First-principles data

compound; symmetry; system; expt.; theory; remark; E_surf [J/m2]
Bi2 Cd1 Se4; Fd-3m; (111) face; -; r²SCAN; -; 0.31
As1 Cr1 Hf1 O6; P-31c; (11-24) face; -; r²SCAN+U; -; 1.43
rhombohedral Ni3C; -; (10-14) face, spin-unpolarized; -; r²SCAN; -; 2.18
Cu4Si5S8; I-4m2; (110) surface; -; r²SCAN; may be polar; 0.68
Bi1 O2 S1 Sb1; Cmc2_1; (110) face; -; r²SCAN; -; 0.31
Fe3Co4Ni8Ga; I4/mmm; (101) surface; -; r²SCAN; -; 2.40
Cu3 Gd2 Mn2 Ni5; Cmcm; (021) face; -; r²SCAN; -; 1.70
SiPF7; R3m; (01-12) surface; -; r²SCAN+rVV10; -; 0.09
Co1 Cr1 Mg1 S4; Imma; (001) face; -; r²SCAN; may be polar; 0.81
Ag2PdO3; R32; (10-11) surface; -; r²SCAN; may be polar; 0.83
4H-SiC; -; (0001) face; SiC (phase not stated): mean surface energy 2.8 J/m² (ceramic); r²SCAN; may be polar; 4.30
O3 S1 Sn4; R3; (12-32) face; -; r²SCAN+rVV10; -; 0.41
K1 O6 Sb2 Ta1; Pa-3; (111) face; -; r²SCAN+U; perhaps lowered by a distortion; 0.63
Au2 Na1 Tl1; Cmcm; (010) face; -; r²SCAN; -; 0.24
Co1 Sc1 Te1; F-43m; (111) face, spin-unpolarized; -; r²SCAN; may be polar; 1.41
ScWB4; Cmmm; (131) surface; -; r²SCAN; -; 2.43